Simulation summary

CuInSiTe4 (I-4) / MACE-MPA-0 (machine-learned potential) / elastic constant C44: 20.53 GPa / Hill-averaged Poisson ratio: 0.280 / polycrystalline longitudinal sound velocity: 2.966 km s⁻¹ / polycrystalline transverse sound velocity: 1.639 km s⁻¹ / Debye temperature Θ_D from the average sound velocity: 170.8 K
MgZrAu2Si2 (P-6m2) / MACE-MPA-0 (machine-learned potential) / elastic constant C44: 57.99 GPa / Hill-averaged Poisson ratio: 0.298 / polycrystalline longitudinal sound velocity: 4.443 km s⁻¹ / polycrystalline transverse sound velocity: 2.382 km s⁻¹ / Debye temperature Θ_D from the average sound velocity: 304.5 K
ZnGa2SnN4 (I-4) / PET-OMAD-S (machine-learned potential) / elastic constant C44: 113.8 GPa / Hill-averaged Poisson ratio: 0.284 / polycrystalline longitudinal sound velocity: 6.487 km s⁻¹ / polycrystalline transverse sound velocity: 3.561 km s⁻¹ / Debye temperature Θ_D from the average sound velocity: 511.4 K
ScZn2Al3 (P6/mmm) / PET-OMat-S (machine-learned potential) / elastic constant C44: 23.32 GPa / Hill-averaged Poisson ratio: 0.325 / polycrystalline longitudinal sound velocity: 5.328 km s⁻¹ / polycrystalline transverse sound velocity: 2.714 km s⁻¹ / Debye temperature Θ_D from the average sound velocity: 348.3 K
In2TeSe (R3m) / PBEsol+D3 / elastic constant C44: 13.19 GPa / Hill-averaged Poisson ratio: 0.290
LiBa2AgBi2 (P-6m2) / PET-OMAD-S+D3(BJ) (machine-learned potential) / elastic constant C44: 29.71 GPa / Hill-averaged Poisson ratio: 0.226 / polycrystalline longitudinal sound velocity: 3.111 km s⁻¹ / polycrystalline transverse sound velocity: 1.851 km s⁻¹ / Debye temperature Θ_D from the average sound velocity: 196.2 K
Y2PdAg (Fm-3m) / PBEsol / elastic constant C44: 32.83 GPa / Hill-averaged Poisson ratio: 0.346 / polycrystalline longitudinal sound velocity: 4.133 km s⁻¹ / polycrystalline transverse sound velocity: 2.003 km s⁻¹ / Debye temperature Θ_D from the average sound velocity: 239.8 K
NbNiAs (P-62m) / MACE-MPA-0 (machine-learned potential) / elastic constant C44: 86.01 GPa / Hill-averaged Poisson ratio: 0.358 / polycrystalline longitudinal sound velocity: 5.776 km s⁻¹ / polycrystalline transverse sound velocity: 2.716 km s⁻¹ / Debye temperature Θ_D from the average sound velocity: 374.5 K
In3GaAl2N6 (P3m1) / PET-MAD-S 1.6+D3(BJ) (machine-learned potential) / elastic constant C44: 63.83 GPa / Hill-averaged Poisson ratio: 0.300 / H_V (empirical estimate): 11.87 GPa / polycrystalline longitudinal sound velocity: 6.832 km s⁻¹ / polycrystalline transverse sound velocity: 3.650 km s⁻¹ / Debye temperature Θ_D from the average sound velocity: 517.0 K
V4Rh4Ga2BiSb (I-4) / PET-MAD-S 1.6 (machine-learned potential) / elastic constant C44: 42.46 GPa / Hill-averaged Poisson ratio: 0.374 / polycrystalline longitudinal sound velocity: 4.907 km s⁻¹ / polycrystalline transverse sound velocity: 2.202 km s⁻¹ / Debye temperature Θ_D from the average sound velocity: 285.1 K
YAlN2 (P3m1) / MACE-MPA-0 (machine-learned potential) / elastic constant C44: 20.39 GPa / Hill-averaged Poisson ratio: 0.385 / polycrystalline longitudinal sound velocity: 6.334 km s⁻¹ / polycrystalline transverse sound velocity: 2.738 km s⁻¹ / Debye temperature Θ_D from the average sound velocity: 378.1 K
BiInTe2 (R-3m) / PET-OMAD-S (machine-learned potential) / elastic constant C44: 35.10 GPa / Hill-averaged Poisson ratio: 0.295 / polycrystalline longitudinal sound velocity: 2.817 km s⁻¹ / polycrystalline transverse sound velocity: 1.519 km s⁻¹ / Debye temperature Θ_D from the average sound velocity: 159.4 K